When a neutral Zr vacancy in Zr2VAl3 (space group R-3m) (24-atom cell, from the pure elements) is calculated with PET-OMat-S (machine-learned potential), the E<sub>f</sub> is 2.99 eV. We ran rev-vdW-DF2 on neutral antisite aluminum on the hafnium sublattice in rhombohedral Al<sub>3</sub>RuHf<sub>2</sub> (space group R-3m) (periodic cell with 24 atoms) and found that its near-Fermi-level density of states (DOS, window half-width ≈ 0.4 eV) is 0.728 states/eV per atom. When trigonal TaZr<sub>4</sub>Hf<sub>3</sub>N<sub>8</sub> (space group P3m1) is calculated with PET-OMat-S (machine-learned potential), the C44 is 115.4 GPa and the Poisson's ratio (Hill) is 0.260. When silver-site zinc in tetragonal Ag<sub>4</sub>SSe (space group P4mm) (site fraction 1/16) is calculated with r²SCAN, the substitutional energy is 0.70 eV.